{"formula": "o-phase Hf0.5Zr0.5O2 MIM stack (TiN(111) electrodes, O excess of 5.6 atoms nm⁻²)", "case": "Ti atom (bonded to 3 N at 2.01 to 2.09 Å, 2 O at 2.11 to 2.36 Å and 1 F at 2.56 Å; bonded to the added F; in the electrode's outer plane that the polarization points towards) at interstitial F (2.4 Å into the orthorhombic Hf0.5Zr0.5O2 from the electrode's outer plane that the polarization points towards) in a stack", "xc": "PBEsol ΔSCF on r2SCAN geometries", "remark": "atoms' shifts narrowly missed their lab check; one small model of the interface; the oxide has a head-to-head domain wall", "ΔEB(Ti 2p) relative to the same atom in the defect-free system [eV]": -0.07, "initial-state term of ΔEB(Ti 2p) relative to the same atom in the defect-free model [eV]": -0.08, "final-state component of the Ti 2p CLS vs. the same atom in the defect-free cell [eV]": 0.01}